{"compound": "Sc3As2Se", "space_group": "Immm, #71", "method": "r²SCAN", "volume per atom [Å^3/atom]": 20.5}
{"compound": "Ca2H3Br", "space_group": "P-3m1", "method": "r2SCAN+D3(BJ)", "volume per atom [Å^3/atom]": 14.7}